Computed values

LiSr4Si4N8F (space group P4nc) by r2SCAN+U ΔSCF, scaled to measurement -> first 4f-to-5d absorption energy E_abs of Ce(III) 2.76 eV, Eem(Ce³⁺, 5d → 4f) 2.19 eV